Simulation summary

When NiCr3O6 (R3, rhombohedral) is calculated with DFT-PBE (remark: not the ground state; doubtful), the magnetic moment is 1.0 μB/atom.
We ran DFT-PBEsol on CoRu (R-3m, rhombohedral) (strained +5.4% in shear between [11-20] and [1-100]) (remark: not the ground state) and found that its magnetic moment is 0.4 μB/atom.
When Fe4S3Te (P4mm, tetragonal) is calculated with vdW-DF, the magnetic moment is 0.0 μB/atom.
We ran PBE+U on Ni4FeLi3O8 (C2/m, monoclinic) and found that its magnetic moment is 0.7 μB/atom.
We ran DFT-r2SCAN on Co3MgRb4F12 (Im-3m, cubic) and found that its magnetic moment is 0.1 μB/atom.
When B1 iron(II) oxide is calculated with DFT (LDA), the magnetic moment is 2.0 μB/atom.
We ran DFT-r2SCAN on MgFeO2 (P4/mmm) and found that its magnetic moment is 0.9 μB/atom.
We ran DFT-PBEsol on SrVSb2 (I4/mmm) (+0.5% biaxial strain in the (110) plane) and found that its magnetic moment is 0.0 μB/atom.
We ran DFT (LDA) on NbMnLiO4 (P4_322, tetragonal) (remark: not the ground state) and found that its magnetic moment is 0.7 μB/atom.
We ran PW91+U on a two-dimensional (2D) nanosheet of nickel chloride and found that its magnetic moment is 0.7 μB/atom.
We ran revPBE on gamma′-Fe4C (spin-polarized, FM) and found that its magnetic moment is 1.6 μB/atom.
When Co2Fe (R3m, rhombohedral) (+3% (10-10) biaxial strain) is calculated with vdW-DF2, the magnetic moment is 2.0 μB/atom.